First-principles data

We ran hybrid DFT (HSE06) on samarium manganite (SmMnO₃) (P6₃cm) and found that its density ρ is 6.44 g/cm3. When TlCuS (P2₁3) is calculated with r2SCAN+rVV10, the density ρ is 7.97 g/cm3, the ΔE vs. competing phases is 17 meV per atom and the cohesive energy Ec is 3.52 eV atom⁻¹.